DFT results

Ag4Cu, (001)-oriented slab, film thickness ~9 Å, {111}-oriented with respect to the parent cubic axes / WC / vacuum work function: 4.6 eV
I5LiNa4 [Immm] / GGA-PBEsol / calculated lowest direct bandgap: 3.644 eV
B2 cobalt aluminide, boron atom occupying an aluminum lattice site (BAl), 12.5% B-doped / GGA-PBEsol (remark: doubtful: the k-mesh, or the interpolation on it, may be too coarse) / mean density of states in a window of roughly ±0.4 eV centred on EF: 0.496 states/eV per atom
In4V [Im-3m] / r²SCAN / D_calc: 6.700 g/cm³ / mean NN distance: 2.738 Å / lattice parameter along the a axis: 6.324 Å / mean nearest-neighbour (NN) distance of indium for a coordination number of 2: 2.738 Å
BaP3Zn3 [Pm-3n], neutral vacant phosphorus site (VP), 28-atom simulation cell / GGA-PBEsol / mean density of states in a window of roughly ±0.4 eV centred on EF: 0.214 states/eV per atom
Sc2Sb2Se3Te3 [Cm], sheet, 1 layer / rVV10 / heat of formation: -0.6 eV per atom
Hf2N4VZr [R3m] / HSE / calculated band gap Eg: 0.0 eV
LiScTe2 [Pnnm] / r²SCAN / volume per atom: 26 A^3/atom